formula	symmetry	functional	highest phonon wavenumber, LO-TO splitting not included [cm-1]	phonon zero-point energy [eV atom⁻¹]	phonon entropy at 298 K per mole of formula units [J/(mol K)]
Pd15P2	R-3	rev-vdW-DF2	391	0.029	626.3